PbThF8 (space group P-1) / r²SCAN+rVV10 / atomic volume: 13.7 Å³/atom
orthorhombic Ce2CoGe (space group Amm2) / DFT-r2SCAN / atomic volume: 22.6 Å³/atom